{"compound": "Sb2Te3", "system": "sheet, +1.5% biaxial strain in its plane", "method": "GGA-PBEsol", "energy difference ΔE with respect to the unstrained lattice [meV per atom]": 2.897, "average in-plane stress (tensile positive) [N/m]": 1.133}
{"compound": "Al1 N3 Sc2", "space_group": "I4/mmm, no. 139", "system": "+3% [110] uniaxial strain, lateral dimensions fixed", "method": "GGA-PBE", "energy difference ΔE with respect to the unstrained lattice [meV per atom]": 9.414, "tension-positive uniaxial stress [GPa]": 9.186}
{"compound": "ordered Si0.5Ge0.5", "space_group": "Pmma, no. 51", "system": "ε_biax = -3% in the (010) plane", "method": "GFN1-xTB (tight binding)", "energy difference ΔE with respect to the unstrained lattice [meV per atom]": 18.70, "avg. in-plane stress (+ = tension) [GPa]": -4.221}
{"compound": "C3 Ge1 Pb3 Sn1", "space_group": "Pmm2, no. 25", "system": "uniaxial strain ∥ [100]: -2.25%", "method": "MACE-MPA-0 (machine-learned potential)", "energy difference ΔE with respect to the unstrained lattice [meV per atom]": 2.869, "tension-positive uniaxial stress [GPa]": -1.921}
{"compound": "CuAu-ordered GaAs0.5P0.5", "system": "+3% biaxial strain in (001), no Poisson relaxation", "method": "GGA-PBEsol", "energy difference ΔE with respect to the unstrained lattice [meV per atom]": 20.04, "avg. in-plane stress (+ = tension) [GPa]": 4.653}
{"compound": "Ti5Al2C3 MAX phase", "system": "ε_biax = +3% in the (0001) plane", "method": "MACE-MPA-0 (machine-learned potential)", "energy difference ΔE with respect to the unstrained lattice [meV per atom]": 25.12, "avg. in-plane stress (+ = tension) [GPa]": 9.590}
{"compound": "Cl3 Cs1 I1 Rb3", "space_group": "Pm-3m, no. 221", "system": "uniaxial strain ∥ [110]: -1%", "method": "SevenNet-l3i5 (machine-learned potential)", "energy difference ΔE with respect to the unstrained lattice [meV per atom]": 0.048, "tension-positive uniaxial stress [GPa]": -0.036}
{"compound": "ordered In0.4Ga0.6N", "space_group": "C2, no. 5", "system": "uniaxial strain ∥ [010]: -3%", "method": "PET-MAD-S 1.6+D3(BJ) (machine-learned potential)", "energy difference ΔE with respect to the unstrained lattice [meV per atom]": 4.427, "tension-positive uniaxial stress [GPa]": -3.508}
{"compound": "tetranickel nitride (Ni4N)", "space_group": "P-43m, no. 215", "system": "ε_biax = -1% in the (001) plane", "method": "PET-OMAD-S (machine-learned potential)", "energy difference ΔE with respect to the unstrained lattice [meV per atom]": 0.417, "avg. in-plane stress (+ = tension) [GPa]": -0.573}
{"compound": "MgZnSiGeO6", "space_group": "R3", "system": "+3% biaxial strain in the (0001) plane, other dimensions held", "method": "PET-OMat-S+D3(BJ) (machine-learned potential)", "energy difference ΔE with respect to the unstrained lattice [meV per atom]": 26.30, "avg. in-plane stress (+ = tension) [GPa]": 13.92}
{"compound": "cadmoselite (cadmium selenide)", "system": "ε_biax = -0.8% in the (11-20) plane", "method": "PET-OMAD-S (machine-learned potential)", "energy difference ΔE with respect to the unstrained lattice [meV per atom]": 0.770, "avg. in-plane stress (+ = tension) [GPa]": -0.532}
{"compound": "Ge1 O8 Si1 Zr2", "space_group": "I-4, no. 82", "system": "uniaxial strain ∥ [110]: +2.4%", "method": "MACE-MPA-0+D3(BJ) (machine-learned potential)", "energy difference ΔE with respect to the unstrained lattice [meV per atom]": 4.947, "tension-positive uniaxial stress [GPa]": 6.327}